r²SCAN+rVV10 gives a Si atom (in SiH; bonded to H, and to 3 Ru of the surface) of reacted SiH2 (split into SiH (on Ru) and H (on Ru)) on clean Ru(0001) (coverage 0.99 per nm²) (remark: other products may be lower) a bond length Si-H of 1.49 Å, a shortest bond length Si-Ru (to the surface) of 2.36 Å, a longest bond length Si-Ru (to the surface) of 2.37 Å and a height above the adsorbate-free surface's top heavy atom of 1.7 Å.

r2SCAN meta-GGA predicts that an O atom (bonded to 1 In, 1 Ga and 1 Zn; 3.57 Å from the defect) at an O vacancy holding one H (charge +1; as H on metal; the missing O was bonded to 2 In and 1 Zn; nearest metals Zn at 1.9 Å, In at 2.1 Å, In at 2.3 Å, Ga at 3.2 Å and Ga at 3.3 Å) in InGaZnO4 quenched into the amorphous state at 270 K ps⁻¹ (remark: not checked against measurements; a learned potential made the glass; without the cell's charged background, about 0.2 eV higher per unit of positive charge; with the core hole its sign may differ) has an initial-state O 1s binding-energy shift (relative to its element's mean in the defect-free film) of -0.19 eV and an initial-state O 1s binding-energy shift (relative to the same atom without the defect) of 0.06 eV.

HSE06 + transition-state theory with r²SCAN prefactors predicts that amorphous indium gallium oxide (In:Ga = 1:2 in atomic ratio) with interstitial hydrogen (180-atom sample no. 1) (remark: a learned potential made the glass; the activation energy is too high, to judge by measurements) has a log10 of the defect's diffusivity in cm²/s (at 100 °C, Fermi level at the conduction band minimum, with trapping at charge -1) of -20.5, a log10 of the defect's diffusivity in cm²/s (at 200 °C, Fermi level at the conduction band minimum, with trapping at charge -1) of -16.4, a log10 of the defect's diffusivity in cm²/s (at 300 °C, Fermi level at the conduction band minimum, with trapping at charge -1) of -13.7 and a log10 of the defect's diffusivity in cm²/s (at 400 °C, Fermi level at the conduction band minimum, with trapping at charge -1) of -11.9.

PBE0-D3(BJ)/SMD//B3LYP-D4 gives the Si-N bond-breaking reaction in wet etching of silicon nitride (modeled as a Si(NH2)3-NH2 cluster) by aqueous HF2⁻ with NH4⁺ (3 further explicit waters, etchant at 1 mol/L, its parts already together, associative path) (remark: this method missed its lab check) a Gibbs energy of the product complex relative to the separated reactants (25 °C) of -83.9 kJ/mol.

PBE0-D3(BJ)//ωB97X-D3(BJ) gives the gas-phase dissociative electron attachment e⁻ + IrCp(thf) → Ir(thf) + Cp⁻ (thf: tetrahydrofuran) (remark: not checked against measurements; includes a large, rough spin-orbit shift; a ground state's spin is unsure) a thermochemical threshold energy at 0 K of 1.85 eV.

rev-vdW-DF2 gives CH3NH2 on Si-terminated HfSi(210) (b < c < a setting) (remark: this method missed its lab check) an adsorption energy (negative if bound) of -1.49 eV and a formation energy (against CH4(g), NH3(g) and H2(g)) of -0.45 eV.

r²SCAN on HSE06 geometries predicts that germanium at the silicon position next to a carbon-site vacancy in 4H-SiC (4H polytype, charge +1, spin 1/2, on the hexagonal site of Si and the quasi-cubic site of C, about Cs symmetry, nucleus: C with 4 Si at 1.86 to 1.89 Å, 1.86 Å from the atom with the most spin, mean of 2 alike) has a net spin on the atom (in its Voronoi cell) of 0.026 electrons.

r²SCAN+rVV10 predicts that Gd-substituted wurtzite GaN (4.17% cation-site substitution) (stress-free, one quasi-random Ga46Gd2N48 cell, uniform polarization reversal through the layered hexagonal structure) has a spontaneous polarization (half the charge switched along c) of 131.2 μC/cm², a mean travel of the anions relative to the cations of 1.276 Å and an effective charge of an anion over its travel of -2.97 e.